When W7Mo24Cr (space group Fm-3m) is calculated with DFT (r2SCAN), the G is 133 GPa and the E is 344 GPa.
When Gd2NBr2 (space group P-3m1, no. 164) is calculated with r2SCAN+rVV10, the G is 22 GPa and the E is 57 GPa.
When In16CAs15 (space group I-43m, no. 217) is calculated with r2SCAN+rVV10, the G is 26 GPa and the E is 67 GPa.
When NbGe (space group Pnma) is calculated with DFT (r2SCAN), the G is 46 GPa and the E is 125 GPa.